Computed values

optPBE-vdW predicts that PdAu$_7$ [Fm$\bar{3}$m, #225] has a density of electronic states g(E) within roughly 0.4 eV on either side of the Fermi level of 0.293 states/eV per atom.
r2SCAN gives NiAuBi$_3$ [P2$_1$/m, #11] a density of electronic states g(E) within roughly 0.4 eV on either side of the Fermi level of 0.418 states/eV per atom, an arithmetic mean of the Voigt and Reuss shear moduli of 15.37 GPa, a modulus of elasticity (Hill average) of 41.95 GPa, a ν (Hill average) of 0.364, a polycrystalline longitudinal sound velocity of 2.479 km s⁻¹ and an aggregate shear-wave velocity V$_S$ of 1.145 km s⁻¹.
HSE06 gives Mg$_{19}$Sn$_2$In$_3$ [P1, #1] (near configuration) a density of electronic states g(E) within roughly 0.4 eV on either side of the Fermi level of 0.372 states/eV per atom.
PBEsol predicts that antimony substituting for tantalum in AlB2-type TaB$_2$ [P6/mmm, #191] (x_Sb = 12.5%) has a density of electronic states g(E) within roughly 0.4 eV on either side of the Fermi level of 0.324 states/eV per atom.
HSE06 predicts that Ca$_4$MgAg [P4/mmm, #123] has a density of electronic states g(E) within roughly 0.4 eV on either side of the Fermi level of 0.726 states/eV per atom, an arithmetic mean of the Voigt and Reuss shear moduli of 11.48 GPa, a modulus of elasticity (Hill average) of 29.49 GPa, a C$_{11}$ of 37.86 GPa, a C$_{12}$ of 13.41 GPa and a C$_{13}$ of 18.14 GPa.
r2SCAN gives a neutral Cu-on-Al antisite in Y2Cu7Al [P-4m2] (40-atom cell) a density of electronic states g(E) within roughly 0.4 eV on either side of the Fermi level of 0.486 states/eV per atom.
BEEF-vdW gives hafnium substituting for scandium in Sc$_2$SnAs [R$\bar{3}$m, #166] (substituted fraction x = 1/14) a density of electronic states g(E) within roughly 0.4 eV on either side of the Fermi level of 0.403 states/eV per atom.
r2SCAN predicts that Sr$_5$CaZn$_6$ [C2/m, #12] has a density of electronic states g(E) within roughly 0.4 eV on either side of the Fermi level of 0.678 states/eV per atom.
r2SCAN+SOC gives a neutral In interstitial in Ag9In2Bi [P4/mmm] (24-atom cell) a density of electronic states g(E) within roughly 0.4 eV on either side of the Fermi level of 0.264 states/eV per atom.
HSE06 gives tin substituting for antimony (site 1 of 3) in Ba$_2$AgZn$_3$Sb$_4$ [C222, #21] (substituted fraction x = 1/12) a density of electronic states g(E) within roughly 0.4 eV on either side of the Fermi level of 0.198 states/eV per atom.
r2SCAN+SOC gives copper substituting for platinum in fluorite-type PtSn$_2$ (substituted fraction x = 1/8) a density of electronic states g(E) within roughly 0.4 eV on either side of the Fermi level of 0.342 states/eV per atom.
WC predicts that tungsten substituting for vanadium (site 1 of 3) in TiTa$_2$V$_3$C$_3$ [P3m1, #156] (substituted fraction x = 1/12) has a density of electronic states g(E) within roughly 0.4 eV on either side of the Fermi level of 0.627 states/eV per atom.
r2SCAN+D3(BJ) predicts that SrCuZn [P$\bar{6}$2m, #189] has a density of electronic states g(E) within roughly 0.4 eV on either side of the Fermi level of 0.559 states/eV per atom.
HSE06 gives a neutral yttrium-site vacancy (site 2 of 3) in Y$_5$SiSe$_5$ [P$\bar{1}$, #2] (33 atoms/cell) a density of electronic states g(E) within roughly 0.4 eV on either side of the Fermi level of 0.042 states/eV per atom.
PBEsol gives Hf4Zr3C2N5 [P1] a density of electronic states g(E) within roughly 0.4 eV on either side of the Fermi level of 0.273 states/eV per atom.
PBEsol predicts that Mg$_3$Y$_3$AuCu$_2$ [P31m, #157] has a density of electronic states g(E) within roughly 0.4 eV on either side of the Fermi level of 0.856 states/eV per atom.
HSE06 gives barium substituting for lanthanum in LaRuPdSi$_2$ [I$\bar{4}$m2, #119] (substituted fraction x = 1/9) a density of electronic states g(E) within roughly 0.4 eV on either side of the Fermi level of 0.339 states/eV per atom.
PBEsol gives Au$_{12}$Ge [Im$\bar{3}$, #204] a density of electronic states g(E) within roughly 0.4 eV on either side of the Fermi level of 0.335 states/eV per atom.
r2SCAN+D3(BJ)-ATM gives chlorine substituting for selenium in YScSe$_2$ [R$\bar{3}$m, #166] (substituted fraction x = 1/14) a density of electronic states g(E) within roughly 0.4 eV on either side of the Fermi level of 0.548 states/eV per atom.
r2SCAN+SOC predicts that antimony substituting for arsenic in Sr$_5$BiAs$_2$ [Fmmm, #69] (substituted fraction x = 1/8) has a density of electronic states g(E) within roughly 0.4 eV on either side of the Fermi level of 0.292 states/eV per atom.
PBEsol predicts that Zr substituting for Sc (14-fold site) in Sc5Ge3 [Fmmm] (1 in 20) has a density of electronic states g(E) within roughly 0.4 eV on either side of the Fermi level of 1.071 states/eV per atom.
HSE06 gives rocksalt ScP a density of electronic states g(E) within roughly 0.4 eV on either side of the Fermi level of 0.072 states/eV per atom.
HSE06 predicts that zinc substituting for gold (site 3 of 3) in Ca$_2$Au$_4$Ga$_3$Sn [C222, #21] (substituted fraction x = 1/12) has a density of electronic states g(E) within roughly 0.4 eV on either side of the Fermi level of 0.336 states/eV per atom.
vdW-DF2 predicts that lithium substituting for silver in Ag$_4$In [I4/m, #87] (x_Li = 3.12%) (remark: doubtful) has a density of electronic states g(E) within roughly 0.4 eV on either side of the Fermi level of 0.292 states/eV per atom.